hydroxylated α-Al₂O₃(0001) (15.3 bridging OH/nm²), surface O atom (bonded to 2 Al, and to B of the adsorbate; 0.1 Å below the adsorbate-free surface's top heavy atom; one of 2 alike) beside the adsorbed product of the step O-H* + O-BCl2* → (O)2BCl* + HCl (earlier: BCl3 binds at O-H and loses Cl as HCl), adsorbate coverage of 0.73 per nm² by r²SCAN+rVV10 (remark: the product may have lower forms) => O-Al bond length (min) 1.83 Å, distance from O to its farthest bonded Al neighbor 1.96 Å, O–B bond length to the adsorbate 1.41 Å